When a surface Ir atom (bonded to O and 9 Ir, and to I of the adsorbate; 1.2 Å below the adsorbate-free surface's top heavy atom; one of 2 alike) beside reacted SiH2I2 (split into HISi (on Ir and O), OH (with O from the slab, with no bond to the surface) and I (on Ir)) on Ir(111) slab with a p(2×2) array of O adatoms in threefold fcc positions (¼ monolayer) (areal coverage of 0.98 per square nanometer) is calculated with r2SCAN+rVV10 (remark: other products may be lower), the iridium–oxygen bond length is 2.07 Å, the Ir-Ir bond length (min) is 2.65 Å, the largest bonded Ir–Ir distance is 2.86 Å and the Ir–I bond length to the adsorbate is 2.78 Å.